bismuth nickelate (BiNiO3) (space group R3c, rhombohedral), +2% uniaxial strain along [0001] / DFT (r2SCAN) / volume 11.4 Å³/atom
ordered Sn0.5Ge0.5Se0.5Te0.5 (space group Pmmm, orthorhombic), at 1 GPa / r²SCAN-L / volume 27.0 Å³/atom
ordered Ga0.8Al0.2P0.4As0.6 (space group Imm2, orthorhombic), -2.4% biaxial strain in the (010) plane / DFT (r2SCAN) / volume 21.0 Å³/atom
HfPdAg (space group I4mm, tetragonal), +1% uniaxial strain along [110] / vdW-DF2 / volume 19.5 Å³/atom